Simulation summary

We ran r2SCAN on an In atom (bonded to 5 O and 1 H; to 5 O without the defect; 1.98 Å from the defect) at interstitial H (charge -1; as H on metal; nearest metals In at 1.9 Å, In at 2.0 Å, Ga at 3.2 Å, Ga at 3.3 Å and Ga at 3.4 Å) in InGaZnO4 (amorphous) (remark: such values missed their lab check, which had only other elements; a learned potential made the glass; usually not the lowest form at this charge; includes a lasting rearrangement of the glass) and found that its quadrupole coupling C_Q of ¹¹⁵In is 244 MHz and its field-gradient asymmetry η is 0.29.

We ran r2SCAN on an In atom (bonded to 5 O; 3.21 Å from the defect) at an O vacancy holding one H (charge -1; as H on metal; the missing O was bonded to 1 In and 2 Zn; nearest metals Zn at 1.8 Å, Zn at 2.0 Å, In at 2.2 Å, In at 3.2 Å and Zn at 3.3 Å) in non-crystalline In-Zn oxide of metal composition In:Zn = 1:2 (remark: such values missed their lab check, which had only other elements; a learned potential made the glass; it may ionize in a larger cell; metals trap two of the electrons, and in HSE06 such forms are almost never as stable as charge +1) and found that its quadrupole coupling C_Q of ¹¹⁵In is 316 MHz and its field-gradient asymmetry η is 0.31.

We ran LAK on r²SCAN geometries on an In atom (bonded to 6 O at 2.09 to 2.33 Å) in non-crystalline In-Ga oxide of metal composition In:Ga = 3:1 (no defects, quench #1) (remark: such values missed their lab check, which had only other elements; a learned potential made the glass; the sign means little, as η is near 1) and found that its quadrupole coupling C_Q of ¹¹⁵In is 219 MHz.

When an In atom (bonded to 5 O at 2.04 to 2.20 Å) in In2O3 (amorphous) (no defects, quench #1) is calculated with r2SCAN (remark: such values missed their lab check, which had only other elements; a learned potential made the glass), the quadrupole coupling C_Q of ¹¹⁵In is -229 MHz and the field-gradient asymmetry η is 0.66.

We ran HSE06 on r²SCAN geometries on an In atom (with a share of the trapped electrons; neighbours O at 2.15, 2.19, 2.27 and 2.31 Å; nearest metal In at 2.78 Å; 1.77 Å from the defect) at an O vacancy holding one H (charge -1; as H on metal; the missing O was bonded to 3 In; nearest metals In at 1.8 Å, In at 2.0 Å, In at 2.5 Å, Zn at 2.6 Å and In at 3.6 Å) in a-In–Ga–Zn–O with cation ratio In:Ga:Zn = 3:1:1 (remark: such values missed their lab check, which had only other elements; a learned potential made the glass; metals trap two of the electrons, and in HSE06 such forms are almost never as stable as charge +1) and found that its quadrupole coupling C_Q of ¹¹⁵In is -223 MHz and its field-gradient asymmetry η is 0.61.

When an In atom (bonded to 5 O at 2.08 to 2.25 Å) in a-In–Ga–Zn–O with cation ratio In:Ga:Zn = 4:1:1 (no defects, quench #2) is calculated with r²SCAN with semicore states (remark: such values missed their lab check, which had only other elements; a learned potential made the glass; the sign means little, as η is near 1), the quadrupole coupling C_Q of ¹¹⁵In is -145 MHz.

When an In atom (bonded to 5 O; to 6 O without the defect; 2.49 Å from the defect) at an O vacancy holding one H (charge -1; as H on metal; the missing O was bonded to 1 In, 1 Ga and 2 Zn; nearest metals Ga at 1.7 Å, Zn at 2.1 Å, In at 2.5 Å, Zn at 2.9 Å and Zn at 3.5 Å) in a-In–Ga–Zn–O with cation ratio In:Ga:Zn = 4:2:3 is calculated with HSE06 on r²SCAN geometries (remark: such values missed their lab check, which had only other elements; a learned potential made the glass; it may ionize in a larger cell; metals trap two of the electrons, and in HSE06 such forms are almost never as stable as charge +1), the quadrupole coupling C_Q of ¹¹⁵In is 270 MHz.

When an In atom (bonded to 6 O; to 5 O without the defect; 2.73 Å from the defect) at interstitial H (charge +1; as a hydroxyl; nearest metals Zn at 2.4 Å, In at 2.7 Å, Ga at 2.8 Å, In at 2.8 Å and Zn at 3.0 Å) in amorphous In-Ga-Zn oxide (In:Ga:Zn = 5:1:3) is calculated with r2SCAN (remark: such values missed their lab check, which had only other elements; a learned potential made the glass), the quadrupole coupling C_Q of ¹¹⁵In is -206 MHz and the field-gradient asymmetry η is 0.39.

We ran LAK on r²SCAN geometries on an In atom (bonded to 5 O at 2.05 to 2.20 Å) in amorphous In-Ga-Zn oxide (In:Ga:Zn = 2:1:1) (defect-free, quenched sample 7) (remark: such values missed their lab check, which had only other elements; a learned potential made the glass; the sign means little, as η is near 1) and found that its quadrupole coupling C_Q of ¹¹⁵In is 135 MHz.

When an In atom (bonded to 5 O at 2.06 to 2.21 Å) (the 2nd highest in coupling of 3 such) in amorphous In-Ga-Zn oxide (In:Ga:Zn = 10:1:1) (defect-free, quenched sample 1) is calculated with HSE06 on r²SCAN geometries (remark: such values missed their lab check, which had only other elements; a learned potential made the glass), the quadrupole coupling C_Q of ¹¹⁵In is -189 MHz.

We ran r2SCAN on an In atom (bonded to 5 O; 3.75 Å from the defect) at an O vacancy holding one H (charge +1; as H on metal; the missing O was bonded to 4 In; nearest metals In at 2.2 Å, In at 2.3 Å, In at 2.4 Å, In at 2.5 Å and In at 3.7 Å) in non-crystalline In-Ga oxide of metal composition In:Ga = 1:1 (remark: such values missed their lab check, which had only other elements; a learned potential made the glass) and found that its quadrupole coupling C_Q of ¹¹⁵In is -156 MHz and its field-gradient asymmetry η is 0.61.

When an In atom (bonded to 6 O; 2.86 Å from the defect) at interstitial H (charge +1; as a hydroxyl; nearest metals In at 2.6 Å, In at 2.8 Å, In at 2.9 Å, In at 3.0 Å and Ga at 3.1 Å) in a-In–Ga–Zn–O with cation ratio In:Ga:Zn = 2:2:1 is calculated with HSE06 on r²SCAN geometries (remark: such values missed their lab check, which had only other elements; a learned potential made the glass), the quadrupole coupling C_Q of ¹¹⁵In is -252 MHz.